Computed values

We ran r2SCAN shifted to the HSE06 gap with spin–orbit coupling on Al2YbCl8 in I41/acd, #142 and found that its onset of direct absorption at 1 per μm is 3.98 eV, its calculated onset above band gap is 0.69 eV, its onset of direct absorption at 10 per μm is 9.29 eV, its direct absorption at 589 nm is 0.00 per μm and its efficiency of an ideal solar cell 0.5 μm thick by direct absorption is 0.3 %. We ran r2SCAN on BiIn3Au4Sr2 in P-4m2, #115 and found that its states at Fermi level with spin-orbit coupling is 0.44 per eV per atom. When ZrTiN2 in R-3m is calculated with r2SCAN, the plasma frequency is 7.33 eV, the rms Fermi velocity is 7.59 ×10⁵ m/s, the resistivity times mean free path is 7.20 ×10⁻¹⁶ Ω m², the lowest plasma frequency is 7.30 eV, the highest plasma frequency is 7.39 eV and the resistivity times mean free path along best axis is 7.09 ×10⁻¹⁶ Ω m². We ran r2SCAN on the Mössbauer hyperfine parameters of 121Sb in Pd3IrSr2Sb4 in P-4m2, #115 and found that its mean isomer shift against InSb is 0.50 mm/s. We ran r2SCAN on In3RhSc6 in P21/m, #11 and found that its nearest neighbours (Sc–Rh) is 2.68 Å, its nearest neighbours (Sc–In) is 2.95 Å and its nearest neighbours (Sc–Sc) is 3.08 Å. We ran r2SCAN+rVV10 on MnNiCuSe3 in P21/m, #11 and found that its states at the Fermi level per eV per atom of its element (Cu 3d) is 0.29, its states at the Fermi level per eV per atom of its element (Ni 3d) is 0.63, its states at the Fermi level per eV per atom of its element (Mn 3d) is 0.26 and its states at the Fermi level per eV per atom of its element (Se 4p) is 0.46. We ran r2SCAN shifted to the HSE06 gap with spin–orbit coupling on BiPbFr in Imm2, #44 and found that its calculated onset above band gap is 0.29 eV, its onset of direct absorption at 10 per μm is 1.24 eV, its direct absorption at 589 nm is 56 per μm and its efficiency of an ideal solar cell 0.5 μm thick by direct absorption is 18.4 %. We ran r2SCAN on PaGe3 in Pm-3m, #221 and found that its reflectance (450 nm) is 55 %, its reflectance (550 nm) is 56 %, its reflectance (633 nm) is 55 % and its reflectance (650 nm) is 56 %. When La2CaN in P-3m1, #164 is calculated with r2SCAN+rVV10, the resistivity times mean free path along worst axis is 38.7 ×10⁻¹⁶ Ω m² and the spin polarisation of current is -40 %. We ran HSE06 on SnHoRbBr6 in P312, #149 (remark: 4f levels left out) and found that its calculated least direct gap is 4.23 eV, its calculated band gap with spin-orbit coupling is 3.99 eV and its calculated least direct gap with spin-orbit coupling is 3.99 eV. We ran r2SCAN on Au3CuCa4 in Pmm2, #25 and found that its states at the Fermi level per eV per atom of its element (Ca 3d) is 0.54, its states at the Fermi level per eV per atom of its element (Cu 3d) is 0.060 and its states at the Fermi level per eV per atom of its element (Au 5d) is 0.045. When Pt5RhSc2 in Pbam, #55 is calculated with r2SCAN, the resistivity times mean free path along worst axis is 10.7 ×10⁻¹⁶ Ω m².